Computed values

hexagonal Zr₄C₂TeSe (space group P6̄m2, #187), Hf(Zr) center (site 1 of 2), substitution level 1/16 by r2SCAN+SOC -> density of states within about 0.4 eV of the Fermi energy 0.237 states/eV per atom
rock salt PuBi, Y(Pu) center, substitution level 1/16 by DFT-PBEsol -> substitution energy -1.06 eV
SrNi2In2 (space group C2/m), (001) surface, 9.6 Å film by PBEsol+DMFT -> max. long-lived d moment (PM state) 0.076 μ_B, maximum instantaneous local moment of a d shell 0.941 μ_B, quasiparticle mass enhancement 1.223
trigonal In₁₆MgSe₁₅ (space group P3m1, #156) by r2SCAN+rVV10 -> cell length a 8.047 angstrom, c 16.50 angstrom
monoclinic Ca₃LaPt₈ (space group Cm, #8), Sr(Ca) center (next to 4 Ca and 12 Pt), substitution level 1/9 by DFT-PBEsol -> density of states within about 0.4 eV of the Fermi energy 0.592 states/eV per atom
rhombohedral Sc₂AsSe (space group R3̄m, #166) by r2SCAN+D3(BJ) -> density of states within about 0.4 eV of the Fermi energy 0.413 states/eV per atom
MnPd4Ni4 (space group I4/mmm) by hybrid DFT (HSE06) -> computed band gap Eg 0.00 eV
(0001)-oriented rhombohedral GaAlP₂ surface (space group R3̄m, #166), film thickness 12.9 Å by hybrid DFT (HSE06) (remark: doubtful: it includes the strain energy of another functional's geometry) -> surface energy σ 1.72 J m⁻²